HSE run on lithium hexafluorohafnate (P-31m), point defect V(F) (remark: further charges may be stable) finished: (+1/0) donor level above the valence band = 7.73 eV, (+1/0) donor level below the conduction band = 2.17 eV, (0/−1) acceptor level above the valence band = 8.86 eV, (0/−1) acceptor level below the conduction band = 1.05 eV
HSE run on Ni2Si0.75Ge0.25O4 (Fd-3m), substitutionally disordered alloy finished: computed band-gap energy = 4.78 eV
r2SCAN+rVV10 with HSE06 band edges run on Rb6InP3S14 (C2/c), point defect H(i), at the chemical potential limit most favorable to the defect finished: formation energy with the Fermi level at midgap = 1.60 eV
HSE run on bixbyite In2O3 (Ia-3), Pb on In's site, site 24d at 0.28 0 0.25 (remark: further charges may be stable) finished: (+1/0) donor level above the valence band = 2.57 eV, (+1/0) donor level below the conduction band = 0.03 eV